Simulation summary

cubic Sc2O3 [Ia-3], Re on Sc's site, on the 8a site with 6 O neighbours at a mean 2.12 Å by HSE → nearest-neighbor Re-O distance (charge state +4) 1.87 angstrom, Δr(Re) from the lattice site, q = +4 0.00 angstrom, nearest-neighbor Re-O distance (charge state +3) 1.92 angstrom, Δr(Re) from the lattice site, q = +3 0.00 angstrom, nearest-neighbor Re-O distance (charge state +2) 1.95 angstrom, Δr(Re) from the lattice site, q = +2 0.00 angstrom
ferroelectric LiO3Ta [R3c, rhombohedral], Re_{Li} by r²SCAN (remark: this charge state isn't settled) → nearest-neighbor Re-O distance (charge state +6) 1.81 angstrom, Δr(Re) from the lattice site, q = +6 0.18 angstrom, nearest-neighbor Re-O distance (charge state +5) 1.80 angstrom, Δr(Re) from the lattice site, q = +5 0.19 angstrom, nearest-neighbor Re-O distance (charge state +4) 1.89 angstrom, Δr(Re) from the lattice site, q = +4 0.19 angstrom